SiH3SiH2SiH2 adsorbed on Si-terminated CoSi2(111) precovered with 3.4 (EtCp) per nm², 1.49 nm² cell
functional: rev-vdW-DF2
remark: the layer has a lower arrangement that the search missed
Bader charge on the adsorbate (net): -0.10 e
change in work function due to adsorption: 0.22 eV
maximum harmonic vibrational wavenumber of the adsorbate: 2155 cm-1

SiH2CH3 adsorbed on Si-terminated NbSi2(10-12) precovered with 13.7 Si per nm², 1.53 nm² cell
functional: rev-vdW-DF2
remark: the layer has a lower arrangement that the search missed
Bader charge on the adsorbate (net): 0.16 e
change in work function due to adsorption: -0.23 eV
maximum harmonic vibrational wavenumber of the adsorbate: 3020 cm-1

atomic I adsorbed on Si-terminated Mo3Si(110) precovered with 3.7 N(CH3)2 per nm², 1.35 nm² cell
functional: rev-vdW-DF2
remark: the search may have missed a lower arrangement of the layer
Bader charge on the adsorbate (net): -0.46 e
change in work function due to adsorption: 0.53 eV
maximum harmonic vibrational wavenumber of the adsorbate: 103 cm-1

WCl5 on clean Pt(111), 0.94 intact molecules per nm²
functional: r2SCAN+rVV10
remark: the program warned about an electronic state
Bader charge on the adsorbate (net, positive for electron loss): -0.16 e
adsorbate-induced work function change: 0.09 eV
absolute Hirshfeld spin moment of the adsorbate: 0.93 μB

chd adsorbed on Rh(111) precovered with 1.3 hfac per nm², 1.57 nm² cell, chd: 1,3-cyclohexadiene, hfac: hexafluoroacetylacetonate
functional: rev-vdW-DF2
Bader charge on the adsorbate (net): 0.04 e
change in work function due to adsorption: -0.54 eV
maximum harmonic vibrational wavenumber of the adsorbate: 3030 cm-1

atomic oxygen adsorbed on iridium (211) with oxygen preadsorbed at 5.5 atoms/nm², periodic surface cell of 1.09 square nanometres
functional: rev-vdW-DF2
Bader charge on the adsorbate (net): -0.68 e
change in work function due to adsorption: 0.37 eV
maximum harmonic vibrational wavenumber of the adsorbate: 600 cm-1

AlH(CH3)/Br-covered γ-TiAl(110) (Al-terminated, 7.3 Br/nm²), periodic surface cell of 1.37 square nanometres
functional: rev-vdW-DF2
remark: the surface itself rearranges; the layer rearranges into a lower form than its reference; an adsorbed state may be short-lived; the layer has a lower arrangement that the search missed; may include a further rebuilding of the surface
Bader charge on the adsorbate (net): -0.16 e
change in work function due to adsorption: 0.12 eV
maximum harmonic vibrational wavenumber of the adsorbate: 3037 cm-1

Zr(NEtMe)4 adsorbed on bare GaAs(110), 0.55 intact molecules per nm²
functional: r2SCAN+rVV10
Bader charge on the adsorbate (net, positive for electron loss): 0.13 e
vacuum-level change caused by the adsorbate: -1.15 eV

ZnEt2 adsorbed on Ge(110), with one H on each top Ge atom, coverage 0.74 per nm², intact
functional: r2SCAN+rVV10
Bader charge on the adsorbate (net, positive for electron loss): -0.02 e
vacuum-level change caused by the adsorbate: 0.00 eV

Pt(CH3)2(CO)2 adsorbed on Si-terminated PtSi(011) (axes b < a < c) precovered with 3.8 CH3 per nm², 1.58 nm² cell
functional: rev-vdW-DF2
Bader charge on the adsorbate (net): -1.00 e
change in work function due to adsorption: 0.28 eV
maximum harmonic vibrational wavenumber of the adsorbate: 3054 cm-1

CoCp(CO)2 adsorbed on hydroxylated monoclinic HfO2(001), with 7.6 bridging OH per nm², 0.95 intact molecules per nm²
functional: r2SCAN+rVV10
Bader charge on the adsorbate (net, positive for electron loss): 0.04 e
vacuum-level change caused by the adsorbate: -0.95 eV

SiClI adsorbed on tetragonal MoSi2(110) with mixed Mo/Si termination
functional: rev-vdW-DF2
remark: some starts fell apart, so it may be short-lived
Bader charge on the adsorbate (net): -0.54 e
ΔΦ upon adsorption (1 adsorbate per 1.25 nm²): 0.43 eV
maximum harmonic vibrational wavenumber of the adsorbate: 288 cm-1

NO adsorbed on bare Pd(111), coverage 0.95 per nm², intact
functional: r2SCAN+rVV10
Bader charge on the adsorbate (net, positive for electron loss): -0.37 e
adsorbate-induced work function change: 0.09 eV
absolute Hirshfeld spin moment of the adsorbate: 0.00 μB

SiHI2 on Si-terminated MnP-type RhSi(011) (cell axes b < a < c) pre-covered with 12.6 Si/nm², periodic surface cell of 1.58 square nanometres
functional: rev-vdW-DF2
remark: the search may have missed a lower arrangement of the layer
Bader charge on the adsorbate (net): -0.15 e
change in work function due to adsorption: 0.07 eV
maximum harmonic vibrational wavenumber of the adsorbate: 2129 cm-1

AlH(CH3) adsorbed on Al-terminated RuAl(100) precovered with 2.5 (EtCp) per nm², 1.61 nm² cell
functional: rev-vdW-DF2
remark: the layer rearranges into a higher form than its reference, and a lower one may exist; the search may have missed a lower arrangement of the layer
Bader charge on the adsorbate (net): 0.39 e
change in work function due to adsorption: -0.08 eV
maximum harmonic vibrational wavenumber of the adsorbate: 2990 cm-1

SiHMe3 adsorbed on GaN(0001), with NH2 on three in four of the top Ga atoms and NH3 on the rest, coverage 0.95 per nm², intact
functional: r2SCAN+rVV10
remark: the slab has an unscreened polarization field
Bader charge on the adsorbate (net, positive for electron loss): 0.00 e
vacuum-level change caused by the adsorbate: -0.23 eV